## NiSi2 (Fm-3m), Sn-on-Ni substitution (SnNi)
PBEsol on r²SCAN geometries results
remark: not checked against measurements
solution energy (against bulk Sn and bulk Ni): 5.32 eV

## TiSi2 (Cmcm), V_Si–S complex, lowest-energy Si site, S coordinated by 8 Si and 4 Ti, vacancy formation energy included, S from H2S with H2 released, Si referenced to the pure element
PBEsol on rescaled r²SCAN geometries results
remark: not checked against measurements
solution energy (without zero-point energy): 1.04 eV
solution energy (with zero-point energy from r2SCAN): 0.95 eV

## CuAl2 (I4/mcm), Cd on Cu's site
DFT (r2SCAN) results
remark: not checked against measurements
solution energy (against bulk Cd and bulk Cu): 1.86 eV

## Ni3Si (Pm-3m), V on Ni's site
PBEsol on r²SCAN geometries results
remark: not checked against measurements
solution energy (against bulk V and bulk Ni): 0.68 eV

## TaSi2 (P6222), Zr-on-Si substitution (ZrSi)
DFT (r2SCAN) results
remark: not checked against measurements
solution energy (against bulk Zr and bulk Si): 2.03 eV

## TiSi (Pnma), Ir-on-Si substitution (IrSi)
PBEsol on r²SCAN geometries results
remark: not checked against measurements
solution energy (against bulk Ir and bulk Si): 1.06 eV

## IrO2 (P42/mnm), interstitial Mn atom (Mn_{i})
DFT (r2SCAN) results
remark: not checked against measurements
solution energy (against bulk Mn): 0.85 eV

## RuAl (Pm-3m), In on Ru's site
optB86b-vdW on r²SCAN geometries results
remark: not checked against measurements
solution energy (against bulk In and bulk Ru): 1.14 eV

## NbC (Fm-3m), Mg on Nb's site, rich limits set by the pure elements or spontaneous vacancies, ignoring other compounds
DFT (r2SCAN) results
remark: not checked against measurements
solution energy (Nb-rich, Mg from bulk Mg): 0.33 eV
solution energy (C-rich, Mg from bulk Mg): 0.27 eV

## Ru2Al3 (I4/mmm), Os on Al's site, the lowest of the inequivalent sites, rich limits set by the pure elements or spontaneous vacancies, ignoring other compounds
RPBE on r²SCAN geometries results
remark: not checked against measurements
solution energy (Ru-rich, Os from bulk Os): 1.33 eV
solution energy (Al-rich, Os from bulk Os): 2.46 eV

## single interstitial Cd atom in a-Si3N4, +2 charge state, Fermi level at the middle of the gap, averaged over supercells using the most stable site in each
PBEsol on r²SCAN geometries results
remark: not checked against measurements; a learned potential made the glass; the guest binds to a flaw of the glass in some cells
solution energy (against bulk Cd): 1.79 eV
solution energy (against a free Cd atom): 0.60 eV

## WN (Pm-3m), interstitial In
PBEsol on r²SCAN geometries results
remark: not checked against measurements; it pushes an atom of W off its site
solution energy (against bulk In): 4.13 eV

## Ta2N (P-31m), Ge on Ta's site
optB86b-vdW on r²SCAN geometries results
remark: not checked against measurements
solution energy (against bulk Ge and bulk Ta): 3.20 eV

## Nb2N (P-31m), Be-on-Nb substitution (BeNb), chemical-potential range limited by precipitation of the pure elements or by vacancies forming spontaneously, without other compounds as competing phases
DFT (r2SCAN) results
remark: not checked against measurements
solution energy (Nb-rich, Be from bulk Be): 2.41 eV
solution energy (N-rich, Be from bulk Be): 0.83 eV

## an extra Ba atom in amorphous Si2N2O, charge +2, Fermi level at mid-gap, mean over cells' lowest sites
r²SCAN+rVV10 on r²SCAN geometries results
remark: not checked against measurements; a learned potential made the glass
solution energy (against bulk Ba): -2.04 eV
solution energy (against a free Ba atom): -4.23 eV

## yttrium interstitial in hydrogenated SiCN glass, 21 at.% hydrogen, +2 charge state, Fermi level at the middle of the gap, averaged over supercells using the most stable site in each
HSE06 on r²SCAN geometries results
remark: not checked against measurements; the glass is a bond-switching model; the guest binds to a flaw of the glass in some cells; the glass settled further in some cells; charge or spin leaves the guest in some cells
solution energy (against a free Y atom): -5.20 eV

## NbB2 (P6/mmm), interstitial Si atom (Si_{i})
DFT (r2SCAN) results
remark: not checked against measurements; the ideal crystal is unstable in this method; it pushes an atom of B off its site
solution energy (against bulk Si): 7.69 eV

## Au (Fm-3m), one carbon atom captured by a single vacancy, carbon uptake from CH4 with H2 evolution, at a site bordered by 5 Au, counting the cost of creating the vacancy
DFT (r2SCAN) results
remark: not checked against measurements
solution energy (without zero-point energy): 5.89 eV
solution energy (with zero-point energy): 5.31 eV

## non-crystalline La2Si2O7, one Kr atom, most stable location in one simulation box, center-to-nearest-atom distance in undisturbed glass: 2.25 Å, shortest contact: Kr···O 2.88 Å
r²SCAN+rVV10 results
remark: not checked against measurements; a learned potential made the glass; bonds of the glass change
solution energy (from the free gas, negative if bound): 0.57 eV
zero-point correction to the solution energy: 0.02 eV

## amorphous ZrSiO4, one Ne atom, at one cell's lowest site, centred 2.82 Å from the nearest atom of the undisturbed glass, closest contact Ne to O 2.83 Å
r²SCAN on r²SCAN+rVV10 geometries results
remark: not checked against measurements; a learned potential made the glass
solution energy (from the free gas, negative if bound): -0.04 eV

## Ta4N5 (I4/m), interstitial In
DFT (r2SCAN) results
remark: not checked against measurements; it pushes an atom of Ta off its site
solution energy (against bulk In): 4.61 eV

## RhAl (Pm-3m), V_Rh–Br complex, Br with 8 Al and 6 Rh neighbors, including Rh vacancy formation, chemical potentials from gaseous Br2 for Br and the pure element for Rh
RPBE on rescaled r²SCAN geometries results
remark: not checked against measurements
solution energy (without zero-point energy): 5.78 eV
solution energy (with zero-point energy from r2SCAN): 5.79 eV

## Ni2Si (Pnma), Sc on Ni's site, the lowest of the inequivalent sites
RPBE on r²SCAN geometries results
remark: not checked against measurements
solution energy (against bulk Sc and bulk Ni): 0.37 eV

## borosilicate glass (4 B : 15 Si) with a single Rh interstitial, +2 charge state, Fermi level at the middle of the gap, averaged over supercells using the most stable site in each
r²SCAN+rVV10 on r²SCAN geometries results
remark: not checked against measurements; the glass is a bond-switching model
solution energy (against bulk Rh): 6.41 eV
solution energy (against a free Rh atom): 0.62 eV